compound & space group & case & theory & remark & result \\
\hline
Ga4Pd3PtSr2 & #115 & lead replacing gallium (site 1 of 3), substituted fraction x = 1/16 & PBEsol & - & ΔE_sub 0.8 eV \\
Zn5Be2S4Se3 & #160 & neutral interstitial zinc, 56-atom supercell, elemental reference states & r2SCAN & - & E_form 4.1 eV \\
Sn2In & - & (001)-oriented slab, film thickness ~7 Å & HSE06 & - & computed band gap E_g 0.0 eV \\
AuAsO3(100) & #12 & 9.7 Å slab & SevenNet-l3i5 (machine-learned potential) & - & surface formation energy 0.5 J m-2 \\
AlCu3 & #223 & lead replacing aluminum, substituted fraction x = 1/8 & MACE-MPA-0 (machine-learned potential) & - & ΔE_sub 1.6 eV \\
ZrCoSi & Pnma & (001) surface, 7.0 Å film & PBEsol+DMFT & - & long-time d-shell moment in the paramagnet (maximum over sites) 0.303 μ_B; largest instantaneous d-shell moment m_inst 1.425 μ_B; m*/m_band 1.259 \\
Ag4Au5Ge(101) & #123 & 5.7 Å slab & MS-B86bl & - & electronic density of states near the Fermi level (within about 0.2 eV) 0.273 states/eV per atom \\
Ga2Pt4Ca3(010) & #12 & 8.5 Å slab & r2SCAN & - & mean nearest-neighbour (NN) spacing 2.636 Å; film thickness (nucleus to nucleus) 6.495 Å; shortest interatomic distance 2.449 Å \\
SrCsBr3(10-11) & #148 & 13.4 Å slab & HSE06 & - & computed minimum direct band gap 5.192 eV \\
CaLaAuZn & F-43m & Ni substituting for Au, 1 in 8 & PBEsol & - & ΔE_sub 1.5 eV \\
Ti3HfGe4 & #47 & - & rSCAN & - & electronic density of states near the Fermi level (within about 0.4 eV) 0.488 states/eV per atom \\
Pd3Ru3Ta2 & #47 & indium replacing palladium (next to 2 Pd, 6 Ru and 4 Ta), substituted fraction x = 1/12 & r²SCAN+SOC & doubtful: it includes the strain energy of another functional's geometry & ΔE_sub 0.3 eV \\